Computed values

Calculations on TaWN [No. 156] with LAK yield an energy of formation of -0.3 eV/atom.
Calculations on TaRhIr<sub>2</sub> [No. 123] with r²SCAN (remark: doubtful: it includes the strain energy of another functional's geometry) yield an energy of formation of -0.7 eV/atom.
Calculations on Ta<sub>2</sub>NbCrV<sub>2</sub>C<sub>4</sub> [No. 6] with MACE-MPA-0 (machine-learned potential) yield an energy of formation of -0.5 eV/atom.
Calculations on SbVSe<sub>4</sub> [No. 187] with PBE+D3(BJ) yield an energy of formation of -0.3 eV/atom.
With GGA-PBEsol, we obtain for WMoN<sub>2</sub> [No. 156] an energy of formation of -0.2 eV/atom.
With PET-OMat-S (machine-learned potential), we obtain for In4PAs3 [Pmm2] an energy of formation of -0.2 eV/atom.
Calculations on Ru<sub>2</sub>GeSi [No. 31] with r²SCAN (remark: doubtful: it includes the strain energy of another functional's geometry) yield an energy of formation of -0.4 eV/atom.
Calculations on Sn<sub>2</sub>ZrTiO<sub>6</sub> [No. 160] with rSCAN (remark: doubtful: it includes the strain energy of another functional's geometry) yield an energy of formation of -2.6 eV/atom.
Calculations on Ge<sub>2</sub>ZrHfO<sub>6</sub> [No. 123] with GGA-PBE yield an energy of formation of -2.1 eV/atom.
Calculations on Ni2GaGe3 [C2221] with GGA-PBE yield an energy of formation of -0.2 eV/atom.
Calculations on huntite-type YGa3B4O12 [R32] with GGA-PBEsol yield an energy of formation of -2.5 eV/atom.
With GGA-PBE, we obtain for PdPt<sub>3</sub>SiGe<sub>3</sub> [No. 6] (remark: doubtful: it includes the strain energy of another functional's geometry) an energy of formation of -0.5 eV/atom.